First-principles data

Formula  Theory  Remark  Distance to the nearest Pt atom (at the easiest hop's saddle) [Å]  Height above the clean surface's outermost atom (at the easiest hop's saddle) [Å]  Bader charge (at the easiest hop's saddle) [e]  Magnitude of its Hirshfeld spin moment (at the easiest hop's saddle) [μB]
single Ga atom adsorbed on Pt(111)  r2SCAN+rVV10  the program warned about an electronic state  2.43  1.99  0.61  0.00